Formula; System; Method; Remark; Net Si growth per cycle (400 °C) [atoms/nm²]; Net Ti growth per cycle (400 °C) [atoms/nm²]
three-step thermal ALD cycle (Ti(CH3)Cl3 / Si2Cl6 / H2) depositing TiSi2 on Si-terminated C49-TiSi2(021) with axes a < c < b; doses: 10 Pa for 2 s then 100 Pa for 10 s then 100 Pa for 10 s, with 5 s purges; a mean-field microkinetic model on rev-vdW-DF2 (worse than guessing on published processes); "this model missed its lab check; the model has no sink for the precursor's carbon, so any that stays limits growth; no growth of TiSi2, with solid C favoured; that may be false, as this functional puts deposition too far uphill"; 0.00; 0.00